Mn2SnV [Fm-3m, No. 225] was studied in PBEsol, where its magnetization M equals 0.24 μ_B/atom. AlAs5In6Sb2 [Cm, No. 8] was studied in PET-OMat-S (machine-learned potential), where its mean atomic volume equals 30.4 Å³ per atom. Within GFN1-xTB (tight binding), Ge3Si2 [R3m, No. 160] (+1.5% biaxial strain in the (100) plane) is found to have a mean atomic volume of 23.8 Å³ per atom. C2Ge2Si3Ta [P3m1, No. 156] was studied in GFN1-xTB (tight binding), where its density of states within about 0.2 eV of the Fermi energy equals 0.504 states/eV per atom. Within revPBE, Al2NiRu [P4/mmm, No. 123] (-1.5% uniaxial strain along [100], other dimensions held) is found to have a computed band-gap energy of 0.00 eV. carbon (C) [R-3m, No. 166] (-2% biaxial strain in the (0001) plane) was studied in LDA, where its softest optical mode frequency at q = 0 (negative if unstable) equals 23.19 cm^-1. Within PBEsol, O6Si2Sn [C2, No. 5] (+3% uniaxial strain along [100]) is found to have a mean atomic volume of 14.3 Å³ per atom. A 2D sheet of hafnium trisulphide (HfS3) (+2.4% biaxial strain in its plane) was studied in r2SCAN (remark: doubtful), where its E_strain equals 10.58 meV/atom. Within r²SCAN+rVV10, Al2B4N5P [Cm, No. 8] (at 1.5 GPa) is found to have a maximum first-shell Al–neighbour separation r_max of 1.854 Å and a volume strain ε_V of -3.814 %. Within r2SCAN, Sr2TiNbO6 [P4/mmm] (+0.8% biaxial strain in the (100) plane) is found to have a density of states within about 0.2 eV of the Fermi energy of 0.222 states/eV per atom, an E_strain of 1.572 meV/atom and an average in-plane normal stress (+ tensile, − compressive) of 2.763 GPa. Within PET-OMat-S (machine-learned potential), Mo2Si6W [C222, No. 21] (+1% biaxial strain in the (010) plane) is found to have an E_strain of 3.670 meV/atom and an average in-plane normal stress (+ tensile, − compressive) of 4.317 GPa. Within PBEsol, θ-Ga2Cu [P4/mmm] is found to have a density of states within about 0.2 eV of the Fermi energy of 0.331 states/eV per atom, a G_H of 30.33 GPa, a modulus of elasticity (Hill average) of 81.08 GPa, an elastic constant C11 of 147.1 GPa, an elastic constant C12 of 20.81 GPa and an elastic constant C13 of 74.98 GPa. Within PBEsol, AgMn3Zn2 [Cmmm, No. 65] (remark: doubtful) is found to have a cell length b of 11.55 Å. In the lab, CoAs (Pnma) shows a density of 8.22 g/cm³ (300 K). cobalt monoarsenide (CoAs) [P6_3mc, No. 186] was studied in PBEsol, where its mass density equals 7.797 g/cm³, its ⟨d_NN⟩ equals 2.278 Å, its lattice parameter a equals 2.930 Å, its c-axis lattice parameter equals 7.669 Å and its minimum nearest-neighbour distance for Co equals 2.278 Å. Ba3NiO8Si2 [C2/c, No. 15] was studied in PBE+U, where its lattice parameter a equals 9.779 Å, its cell length b equals 5.658 Å, its c-axis lattice parameter equals 14.64 Å and its β angle of the conventional unit cell equals 90.30 deg. Within r2SCAN, a sheet of PbHgSe2 (+1.5% biaxial strain in its plane) (remark: doubtful) is found to have a valence band maximum below the vacuum level of 6.28 eV.